Relaxed structures from a DFT study of the aqueous cleavage of the Si-N bond of SiF3-N(SiH3)2 (a cluster model of silicon nitride) by HF2⁻; no further explicit waters

They can include metastable forms and fragments. Learned potentials proposed many of the starting structures.

The reactants' complex (5 F, 7 H, 1 N and 3 Si atoms, charge -1, singlet), relaxed in B3LYP-D4 in a continuum of water:
16
pbc="F F F"
F -1.135 1.632 0.905
Si -0.627 0.475 -0.06
F -0.482 1.152 -1.492
F -1.776 -0.62 -0.156
N 0.791 -0.25 0.474
Si 0.917 -1.995 0.749
Si 2.246 0.712 0.776
F -3.621 1.806 -1.176
F -3.552 0.418 -2.988
H 2.316 -2.229 1.173
H 0.627 -2.736 -0.499
H -0.02 -2.423 1.812
H 3.344 0.253 -0.104
H 2.655 0.573 2.191
H 1.897 2.12 0.473
H -3.579 1.112 -2.077

The products' complex (5 F, 7 H, 1 N and 3 Si atoms, charge -1, singlet), relaxed in B3LYP-D4 in a continuum of water:
16
pbc="F F F"
F 3.411 0.618 -2.195
Si 2.25 -0.185 -1.381
F 0.86 -0.604 -2.126
F 2.936 -1.648 -1.822
N -0.96 0.458 0.483
Si -0.82 0.671 2.189
Si -2.028 -0.557 -0.418
F 1.549 1.287 -0.943
F 2.471 -0.543 0.194
H -0.523 2.09 2.512
H -2.109 0.274 2.81
H 0.259 -0.153 2.801
H -1.507 -1.931 -0.652
H -3.293 -0.686 0.35
H -2.308 0.05 -1.743
H -0.187 0.859 -0.058

An intermediate (5 F, 7 H, 1 N and 3 Si atoms, charge -1, singlet), relaxed in B3LYP-D4 in a continuum of water:
16
pbc="F F F"
F -0.053 -0.606 2.433
Si -0.529 0.355 1.199
F 1.105 1.008 1.188
F -2.103 -0.244 1.325
N -0.374 -0.113 -0.461
Si -1.758 -0.829 -1.267
Si 1.14 0.122 -1.313
F -1.042 1.84 1.643
F 3.05 0.442 2.626
H -2.138 -2.144 -0.697
H -1.379 -1.053 -2.684
H -2.941 0.065 -1.263
H 2.27 -0.586 -0.666
H 1.491 1.554 -1.475
H 0.979 -0.451 -2.671
H 2.283 0.641 2.083

An intermediate (5 F, 7 H, 1 N and 3 Si atoms, charge -1, singlet), relaxed in B3LYP-D4 in a continuum of water:
16
pbc="F F F"
F 0.076 -0.525 2.082
Si -1.26 -0.135 1.107
F -2.304 -0.084 2.418
F -1.537 -1.78 0.83
N 0.012 -0.19 -0.484
Si 1.513 -1.143 -0.164
Si 0.321 1.438 -1.203
F -2.479 0.255 0.001
F -0.867 1.511 1.255
H 2.419 -0.326 0.664
H 1.188 -2.447 0.436
H 2.147 -1.364 -1.488
H 1.265 2.163 -0.334
H -0.942 2.159 -1.426
H 0.975 1.188 -2.512
H -0.526 -0.72 -1.184
